First-principles data

Formula & Theory & Remark & Hopping barrier on the upper terrace [eV] & Hopping barrier along the step's foot [eV] & Barrier for descending the step by a hop, from its upper edge [eV] & Ehrlich-Schwoebel barrier by a hop (descent saddle less terrace saddle) [eV] & Barrier for descending the step by exchange, from its upper edge [eV] & Ehrlich-Schwoebel barrier by exchange (descent saddle less terrace saddle) [eV] \\
\hline
single molybdenum adatom at a close-packed step of Pt(100) & PBEsol & the same calculation in r2SCAN+rVV10 missed its lab check on barriers; the adatom is metastable, as it's lower once it enters or rearranges the surface; it may sink or react before it hops; functionals disagree on its spin & 1.780 & 1.113 & 1.945 & 0.382 & 0.155 & -1.408 \\
single zirconium adatom at a close-packed step of Cu(100) & r2SCAN+rVV10 & this method missed its lab check on barriers; the adatom is metastable, as it's lower once it enters or rearranges the surface & 0.475 & 0.288 & 1.192 & 0.928 & 0.296 & 0.032 \\